Relaxed structures from a DFT study of interstitial F at the Ga core of the 90° Shockley partial in GaSb (F-43m)

They can include metastable forms and reference structures, such as a clean host or a free molecule. Learned potentials proposed many of the starting structures, and made any amorphous part.

The defect in the dipole's cell (FGa288Sb288, charge -1), relaxed in r2SCAN:
577
Lattice="21.2393 -21.3152 0.0118 23.7565 21.3152 -0.032 0 0 17.3492" pbc="T T T"
Sb 22.117 -18.206 0.018
Ga 24.588 -17.303 0.015
Sb 16.965 -14.646 0.014
Sb 24.485 -14.647 0.012
Ga 19.473 -13.754 0.017
Ga 26.95 -13.711 0.006
Sb 11.873 -11.114 0.023
Sb 19.438 -11.091 0.015
Sb 26.919 -11.071 0.004
Ga 14.391 -10.199 0.006
Ga 21.947 -10.207 0.011
Sb 29.428 -7.557 -0.002
Sb 21.98 -7.548 0.014
Ga 24.486 -6.653 0.008
Ga 31.917 -6.688 0.015
Ga 9.3 -6.626 0.02
Ga 16.973 -6.649 0.012
Sb 9.207 -3.957 0.019
Sb 17.094 -3.984 0.009
Sb 24.601 -3.998 0.013
Sb 31.949 -4.049 0.008
Ga 4.15 -3.101 0.023
Ga 19.651 -3.108 0.011
Ga 27.107 -3.091 -0.003
Sb 20 -0.461 0.009
Sb 27.44 -0.45 -0.012
Ga 8.582 0.456 0.047
Ga 22.519 0.457 -0.002
Sb 30.424 3.041 -0.013
Sb 38.339 3.047 0
Sb 22.855 3.104 0.003
Ga 33.034 3.855 0.025
Ga 25.386 4.004 0.002
Ga 40.829 4.008 -0.01
Ga 18.027 4.079 -0.009
Sb 33.085 6.566 0.007
Sb 18.077 6.704 -0.004
Sb 25.502 6.664 0.002
Ga 28.026 7.545 0.006
Ga 35.611 7.497 -0.011
Ga 20.562 7.577 -0.005
Sb 20.578 10.221 -0.003
Sb 28.062 10.21 0.001
Ga 15.611 11.058 0.011
Ga 23.066 11.112 -0.008
Ga 30.581 11.091 0.008
Sb 15.584 13.69 0.039
Sb 23.026 13.765 -0.011
Sb 30.553 13.764 -0.004
Ga 18.055 14.583 -0.019
Ga 25.517 14.657 -0.01
Sb 25.413 17.313 -0.015
Ga 20.405 18.179 -0.014
Ga 34.452 -3.285 0.134
Sb 3.795 -0.444 0.104
Ga 1.257 0.454 0.051
Ga 15.035 0.714 0.225
Sb 34.922 -0.699 0.574
Ga 12.675 0.822 0.899
Sb 37.563 -0.645 1.898
Sb 13.201 -3.831 2.029
Sb 11.883 3.139 2.022
Sb 30.627 -11.094 2.144
Ga 13.155 -6.54 2.118
Ga 37.996 -3.249 2.148
Sb 31.012 -0.474 2.099
Ga 26.22 0.464 2.143
Ga 7.027 4.059 2.121
Ga 14.284 4.156 2.11
Ga 9.414 7.596 2.091
Sb 18.382 -18.197 2.179
Ga 20.868 -17.295 2.186
Sb 20.746 -14.642 2.181
Sb 28.188 -14.618 2.156
Ga 15.643 -13.812 2.181
Ga 23.237 -13.753 2.177
Sb 15.643 -11.119 2.177
Sb 23.197 -11.098 2.175
Ga 33.126 -10.276 2.156
Ga 10.618 -10.177 2.195
Ga 18.166 -10.216 2.186
Ga 25.686 -10.196 2.175
Sb 33.113 -7.655 2.161
Sb 10.625 -7.474 2.187
Sb 18.205 -7.541 2.194
Sb 25.713 -7.547 2.174
Ga 20.734 -6.663 2.185
Ga 28.208 -6.661 2.163
Sb 5.458 -3.97 2.202
Sb 20.856 -4 2.194
Sb 28.3 -4.009 2.163
Ga 15.838 -3.055 2.16
Ga 23.384 -3.096 2.178
Ga 30.797 -3.134 2.18
Ga 7.967 -3.026 2.232
Sb 16.358 -0.427 2.207
Sb 23.685 -0.444 2.185
Ga 18.873 0.452 2.2
Ga 42.537 0.47 2.154
Sb 34.265 2.979 2.249
Sb 4.594 3.102 2.173
Sb 19.147 3.104 2.17
Sb 26.624 3.106 2.17
Ga 36.915 3.835 2.155
Ga 21.65 4.002 2.175
Ga 29.201 3.965 2.166
Sb 29.287 6.64 2.171
Sb 36.872 6.55 2.153
Sb 21.763 6.659 2.168
Sb 14.352 6.764 2.162
Ga 31.838 7.488 2.188
Ga 16.851 7.564 2.167
Ga 24.265 7.56 2.169
Sb 16.856 10.194 2.175
Sb 24.304 10.22 2.166
Sb 31.864 10.188 2.174
Ga 19.332 11.091 2.167
Ga 26.81 11.114 2.167
Sb 19.292 13.735 2.163
Sb 26.787 13.778 2.164
Ga 21.766 14.635 2.16
Ga 29.295 14.679 2.168
Sb 21.658 17.285 2.151
Ga 24.124 18.193 2.151
Sb 23.796 20.852 2.167
Ga 35.592 -6.815 2.251
Sb 35.561 -4.191 2.323
Ga 5.094 0.461 2.256
Sb 7.694 -0.36 2.393
F 12.253 -0.348 2.48
Ga 33.489 0.408 2.5
Sb 41.238 -0.466 4.244
Ga 38.66 0.433 4.18
Ga 10.665 4.113 4.239
Sb 10.659 6.739 4.244
Sb 16.961 -14.661 4.345
Sb 24.475 -14.654 4.345
Ga 19.47 -13.767 4.346
Ga 26.952 -13.762 4.337
Sb 19.44 -11.105 4.347
Sb 26.903 -11.118 4.338
Ga 14.386 -10.176 4.334
Ga 21.948 -10.217 4.344
Ga 29.385 -10.247 4.319
Sb 21.985 -7.558 4.345
Sb 29.377 -7.617 4.33
Sb 14.404 -7.478 4.315
Ga 31.877 -6.841 4.328
Ga 24.488 -6.655 4.34
Sb 31.868 -4.228 4.323
Sb 39.208 -4.061 4.345
Sb 24.604 -4.001 4.339
Ga 12.045 -3.174 4.336
Ga 27.11 -3.105 4.33
Sb 27.372 -0.451 4.33
Ga 29.874 0.426 4.278
Ga 1.247 0.459 4.343
Sb 22.863 3.105 4.343
Sb 38.309 3.079 4.31
Sb 8.206 3.221 4.325
Sb 15.435 3.165 4.287
Ga 17.944 3.996 4.336
Ga 25.392 4.009 4.336
Ga 40.828 3.992 4.307
Sb 18.043 6.644 4.336
Sb 25.511 6.672 4.336
Ga 20.533 7.54 4.337
Ga 35.621 7.49 4.333
Ga 13.131 7.607 4.332
Ga 28.036 7.559 4.332
Sb 13.119 10.226 4.336
Sb 20.562 10.191 4.333
Sb 28.082 10.231 4.332
Ga 23.05 11.094 4.335
Ga 30.606 11.129 4.333
Sb 23.012 13.749 4.33
Sb 30.608 13.817 4.332
Ga 18.052 14.607 4.336
Ga 25.501 14.642 4.329
Sb 25.388 17.297 4.324
Ga 20.406 18.198 4.309
Sb 22.122 -18.204 4.354
Ga 24.595 -17.302 4.352
Sb 11.875 -11.121 4.357
Ga 16.95 -6.619 4.361
Ga 9.374 -6.538 4.37
Sb 17.04 -3.942 4.373
Sb 9.372 -3.827 4.389
Ga 4.114 -3.116 4.357
Ga 19.617 -3.09 4.36
Sb 3.762 -0.457 4.355
Sb 19.955 -0.441 4.426
Ga 15.28 0.513 4.405
Ga 22.503 0.457 4.378
Sb 30.424 3.052 4.361
Ga 33.05 3.877 4.43
Sb 33.084 6.578 4.388
Ga 15.623 11.031 4.353
Sb 15.606 13.653 4.38
Ga 34.289 -3.302 4.485
Sb 12.832 -0.603 4.475
Ga 8.799 0.654 4.661
Sb 33.785 -0.706 4.951
Ga 11.019 0.687 5.82
Sb 31.181 -0.667 6.294
Sb 37.687 -0.495 6.422
Ga 42.46 0.446 6.445
Sb 11.818 3.169 6.394
Ga 9.425 7.578 6.437
Sb 18.346 -18.211 6.517
Ga 20.842 -17.313 6.519
Sb 20.729 -14.655 6.52
Sb 28.185 -14.61 6.519
Ga 15.695 -13.757 6.514
Ga 23.224 -13.768 6.516
Sb 15.67 -11.084 6.501
Sb 23.185 -11.111 6.516
Sb 30.629 -11.101 6.485
Ga 10.618 -10.194 6.53
Ga 18.189 -10.204 6.514
Ga 25.674 -10.214 6.504
Ga 33.116 -10.244 6.517
Sb 25.696 -7.566 6.51
Sb 33.105 -7.623 6.524
Sb 10.626 -7.499 6.538
Sb 18.228 -7.539 6.51
Ga 35.597 -6.808 6.548
Ga 20.753 -6.66 6.513
Ga 28.191 -6.702 6.503
Ga 13.176 -6.639 6.536
Sb 28.252 -4.059 6.507
Sb 5.418 -4.01 6.519
Sb 20.879 -4.002 6.511
Ga 30.745 -3.265 6.479
Ga 37.951 -3.159 6.493
Ga 7.906 -3.058 6.537
Ga 23.408 -3.099 6.513
Sb 23.739 -0.451 6.524
Ga 26.252 0.472 6.517
Sb 4.589 3.118 6.512
Sb 19.129 3.096 6.515
Sb 26.615 3.116 6.511
Ga 14.305 4.031 6.491
Ga 21.643 3.991 6.509
Ga 29.171 3.995 6.503
Ga 37.029 3.969 6.52
Ga 7.035 4.07 6.522
Sb 36.944 6.642 6.5
Sb 14.325 6.675 6.491
Sb 21.758 6.651 6.507
Sb 29.276 6.661 6.508
Ga 16.823 7.521 6.505
Ga 24.263 7.547 6.505
Ga 31.814 7.534 6.526
Sb 16.85 10.154 6.513
Sb 24.3 10.207 6.503
Sb 31.852 10.214 6.511
Ga 19.325 11.071 6.5
Ga 26.805 11.093 6.502
Sb 19.294 13.718 6.496
Sb 26.771 13.755 6.497
Ga 21.76 14.647 6.494
Ga 29.276 14.645 6.497
Sb 21.652 17.303 6.487
Ga 24.122 18.208 6.489
Sb 23.784 20.868 6.471
Sb 35.562 -4.185 6.592
Sb 13.24 -3.957 6.572
Ga 15.822 -3.026 6.575
Sb 7.348 -0.433 6.595
Ga 4.863 0.459 6.553
Ga 18.705 0.455 6.606
Sb 34.509 3.048 6.59
Sb 16.098 -0.358 6.766
Ga 35.232 0.464 6.798
Sb 11.033 -0.436 8.279
Ga 11.698 -3.038 8.592
Sb 27.551 -0.454 8.615
Ga 30.144 0.439 8.603
Ga 38.816 0.38 8.648
Sb 30.474 3.087 8.641
Ga 10.673 4.111 8.578
Sb 10.64 6.732 8.614
Sb 22.108 -18.207 8.689
Ga 24.58 -17.304 8.687
Sb 16.962 -14.653 8.691
Sb 24.479 -14.649 8.684
Ga 19.47 -13.758 8.692
Ga 26.944 -13.712 8.673
Sb 11.88 -11.114 8.703
Sb 19.439 -11.093 8.69
Sb 26.913 -11.073 8.675
Ga 14.408 -10.23 8.687
Ga 21.949 -10.207 8.686
Ga 29.404 -10.204 8.654
Sb 14.458 -7.557 8.677
Sb 29.419 -7.564 8.673
Sb 21.986 -7.547 8.688
Ga 16.987 -6.658 8.688
Ga 24.495 -6.651 8.685
Ga 31.911 -6.707 8.691
Ga 9.296 -6.641 8.705
Sb 31.95 -4.067 8.685
Sb 39.196 -4.074 8.65
Sb 9.199 -3.974 8.713
Sb 17.114 -3.994 8.691
Sb 24.617 -3.992 8.687
Ga 4.138 -3.105 8.699
Ga 19.668 -3.112 8.69
Ga 27.133 -3.095 8.684
Sb 20.034 -0.466 8.695
Sb 41.343 -0.468 8.654
Ga 1.231 0.451 8.702
Ga 22.554 0.453 8.688
Sb 38.329 3.035 8.678
Sb 8.259 3.121 8.665
Sb 22.861 3.103 8.682
Sb 15.525 3.243 8.684
Ga 33.074 3.913 8.707
Ga 25.39 4.003 8.684
Ga 40.82 3.997 8.669
Ga 18.004 4.065 8.683
Sb 33.093 6.603 8.677
Sb 18.068 6.694 8.68
Sb 25.503 6.662 8.679
Ga 28.027 7.538 8.684
Ga 35.628 7.503 8.673
Ga 13.124 7.58 8.656
Ga 20.553 7.573 8.674
Sb 13.117 10.204 8.664
Sb 20.573 10.218 8.674
Sb 28.06 10.204 8.677
Ga 15.618 11.027 8.676
Ga 23.061 11.112 8.669
Ga 30.578 11.086 8.686
Sb 15.598 13.649 8.692
Sb 23.02 13.766 8.664
Sb 30.548 13.757 8.675
Ga 18.049 14.599 8.655
Ga 25.511 14.656 8.666
Sb 25.403 17.312 8.659
Ga 20.398 18.19 8.657
Ga 34.45 -3.283 8.796
Sb 3.771 -0.448 8.761
Ga 8.556 0.443 8.76
Ga 14.938 0.689 9.016
Sb 34.899 -0.692 9.145
Ga 12.658 0.671 10.021
Sb 13.23 -3.876 10.703
Sb 37.498 -0.64 10.723
Sb 11.874 3.16 10.704
Sb 28.177 -14.605 10.827
Sb 30.617 -11.083 10.824
Ga 33.111 -10.257 10.843
Ga 28.218 -6.653 10.845
Ga 13.17 -6.568 10.787
Ga 37.974 -3.245 10.836
Ga 15.857 -3.046 10.828
Ga 26.345 0.447 10.83
Ga 42.527 0.464 10.816
Sb 4.58 3.107 10.845
Sb 19.156 3.103 10.849
Sb 26.649 3.101 10.839
Ga 36.921 3.828 10.84
Ga 7.008 4.075 10.796
Ga 14.282 4.161 10.809
Sb 36.879 6.545 10.837
Sb 29.299 6.629 10.843
Sb 21.765 6.66 10.843
Sb 14.35 6.769 10.843
Ga 9.403 7.609 10.776
Ga 16.848 7.569 10.848
Ga 24.266 7.561 10.845
Sb 24.303 10.22 10.841
Ga 19.328 11.098 10.841
Ga 26.809 11.112 10.842
Sb 19.285 13.743 10.837
Sb 26.782 13.775 10.838
Ga 21.76 14.64 10.833
Ga 29.289 14.676 10.846
Sb 21.649 17.289 10.824
Ga 24.115 18.195 10.823
Sb 23.787 20.854 10.825
Sb 18.374 -18.2 10.859
Ga 20.859 -17.295 10.861
Sb 20.745 -14.641 10.857
Ga 15.648 -13.819 10.866
Ga 23.236 -13.75 10.852
Sb 15.653 -11.129 10.864
Sb 23.2 -11.095 10.852
Ga 10.621 -10.18 10.875
Ga 18.172 -10.217 10.864
Ga 25.689 -10.191 10.85
Sb 33.1 -7.636 10.856
Sb 10.632 -7.478 10.866
Sb 18.217 -7.542 10.873
Sb 25.722 -7.541 10.853
Ga 35.601 -6.87 10.886
Ga 20.746 -6.661 10.863
Sb 35.575 -4.272 10.944
Sb 5.445 -3.974 10.877
Sb 20.88 -3.998 10.871
Sb 28.322 -4.001 10.854
Ga 23.412 -3.093 10.86
Ga 30.827 -3.136 10.869
Ga 7.948 -3.028 10.92
Sb 31.085 -0.482 10.877
Sb 16.413 -0.429 10.902
Sb 23.773 -0.446 10.852
Ga 18.906 0.45 10.878
Ga 5.05 0.462 10.922
Sb 34.269 3.001 10.906
Ga 29.223 3.949 10.855
Ga 21.653 4.005 10.85
Ga 31.843 7.493 10.871
Sb 16.854 10.197 10.856
Sb 31.866 10.19 10.851
Sb 7.629 -0.365 11.078
Ga 33.544 0.423 11.08
Sb 12.687 -0.389 12.526
Ga 12.073 -2.978 12.916
Ga 38.745 0.398 12.892
Sb 15.44 3.113 12.946
Ga 10.659 4.127 12.895
Sb 10.653 6.752 12.923
Sb 22.118 -18.199 13.028
Ga 24.591 -17.293 13.028
Sb 16.964 -14.666 13.029
Sb 24.479 -14.642 13.021
Ga 19.471 -13.766 13.026
Ga 26.955 -13.74 13.013
Sb 11.879 -11.122 13.035
Sb 19.445 -11.102 13.027
Sb 26.917 -11.093 13.015
Ga 14.388 -10.173 13.015
Ga 21.953 -10.212 13.023
Ga 29.399 -10.204 13.001
Sb 21.995 -7.553 13.025
Sb 29.414 -7.568 13.015
Sb 14.41 -7.476 12.993
Ga 31.903 -6.716 13.02
Ga 16.955 -6.616 13.034
Ga 24.5 -6.647 13.023
Ga 9.383 -6.503 13.039
Sb 39.209 -4.052 13.025
Sb 24.63 -3.993 13.024
Sb 17.05 -3.942 13.042
Sb 9.408 -3.788 13.044
Ga 4.104 -3.116 13.031
Ga 19.626 -3.089 13.029
Ga 27.142 -3.091 13.034
Sb 34.922 -0.694 12.989
Sb 3.741 -0.457 13.026
Sb 41.314 -0.457 12.958
Sb 27.484 -0.45 13.038
Ga 15.162 0.447 13.043
Ga 1.236 0.461 13.008
Ga 22.548 0.454 13.033
Sb 38.305 3.048 12.998
Sb 22.879 3.105 13.01
Sb 8.189 3.254 12.992
Ga 17.93 3.992 13.007
Ga 25.409 4.002 13.009
Ga 40.811 3.985 12.99
Sb 18.039 6.642 13.012
Sb 25.52 6.668 13.005
Ga 20.529 7.539 13.009
Ga 35.624 7.488 13.013
Ga 13.124 7.621 13.007
Ga 28.045 7.556 13.005
Sb 13.118 10.24 13.012
Sb 20.559 10.191 13.004
Sb 28.088 10.231 13.003
Ga 15.622 11.049 13.032
Ga 23.047 11.094 13.009
Ga 30.612 11.136 13.011
Sb 23.008 13.749 13.003
Sb 30.618 13.828 13.005
Ga 18.05 14.62 13.012
Ga 25.497 14.641 13.003
Sb 25.379 17.296 12.996
Ga 20.411 18.206 12.989
Sb 31.923 -4.087 13.056
Ga 34.393 -3.253 13.078
Sb 20.004 -0.444 13.085
Sb 30.44 3.044 13.05
Ga 33.046 3.872 13.103
Sb 33.091 6.575 13.064
Sb 15.602 13.669 13.056
Ga 30.038 0.384 13.162
Ga 8.748 0.683 13.312
Ga 11.034 0.671 14.253
Sb 11.811 3.136 15.032
Sb 37.7 -0.482 15.137
Ga 42.535 0.453 15.133
Ga 14.296 4.021 15.122
Ga 9.425 7.59 15.113
Sb 18.355 -18.211 15.195
Ga 20.847 -17.307 15.197
Sb 20.739 -14.649 15.197
Sb 28.184 -14.596 15.195
Ga 15.68 -13.765 15.191
Ga 23.232 -13.757 15.194
Sb 15.662 -11.085 15.182
Sb 23.196 -11.1 15.193
Sb 30.634 -11.088 15.161
Ga 10.619 -10.179 15.2
Ga 18.183 -10.205 15.191
Ga 25.686 -10.194 15.183
Ga 33.117 -10.22 15.187
Sb 33.112 -7.595 15.196
Sb 10.631 -7.478 15.202
Sb 18.222 -7.538 15.188
Sb 25.721 -7.543 15.191
Ga 35.6 -6.767 15.23
Ga 20.748 -6.66 15.189
Ga 13.165 -6.56 15.18
Ga 28.216 -6.649 15.185
Sb 5.426 -4.002 15.187
Sb 20.874 -4.002 15.186
Sb 28.326 -4.005 15.2
Sb 13.22 -3.864 15.17
Ga 23.404 -3.099 15.186
Ga 37.977 -3.134 15.183
Ga 7.914 -3.039 15.183
Ga 15.816 -3.016 15.232
Ga 30.792 -3.026 15.2
Sb 23.737 -0.451 15.195
Sb 31.485 -0.492 15.193
Ga 4.846 0.461 15.223
Ga 18.714 0.455 15.24
Ga 26.25 0.464 15.179
Sb 4.586 3.122 15.185
Sb 19.139 3.096 15.174
Sb 26.623 3.111 15.186
Ga 36.992 3.928 15.19
Ga 21.65 3.992 15.173
Ga 29.183 3.998 15.189
Ga 7.027 4.087 15.192
Sb 36.932 6.614 15.18
Sb 14.326 6.668 15.151
Sb 21.763 6.652 15.175
Sb 29.279 6.664 15.184
Ga 16.818 7.532 15.177
Ga 24.268 7.547 15.174
Ga 31.82 7.527 15.204
Sb 16.843 10.171 15.196
Sb 24.303 10.207 15.173
Sb 31.858 10.213 15.187
Ga 19.325 11.069 15.173
Ga 26.808 11.095 15.173
Sb 19.294 13.713 15.165
Sb 26.775 13.758 15.168
Ga 21.761 14.644 15.171
Ga 29.279 14.652 15.166
Sb 21.656 17.298 15.162
Ga 24.126 18.205 15.169
Sb 23.833 20.87 15.166
Sb 35.575 -4.146 15.256
Sb 7.325 -0.42 15.259
Sb 34.467 2.987 15.258
Sb 16.125 -0.357 15.356
Ga 35.082 0.356 15.404
Sb 11.002 -0.434 16.71
Ga 11.698 -2.995 17.224
Ga 29.993 0.385 17.164
Ga 10.688 4.094 17.228
Ga 29.41 -10.197 17.33
Sb 14.432 -7.512 17.335
Sb 39.209 -4.097 17.322
Sb 41.408 -0.471 17.328
Ga 38.927 0.425 17.254
Sb 8.264 3.127 17.326
Sb 15.546 3.278 17.328
Sb 10.65 6.721 17.278
Ga 13.132 7.575 17.316
Sb 13.123 10.2 17.324
